With r2SCAN, we obtain for an O atom (bonded to 2 In and 1 Zn at 1.89 to 2.14 Å) in a-InGaZnO4 (cooling rate 3 K/ps) (melt-quench model no. 4, without defects) (remark: such values missed their lab check; a learned potential made the glass) a ¹⁷O quadrupolar coupling constant C_Q of 5.44 MHz and an EFG asymmetry parameter η of 0.27.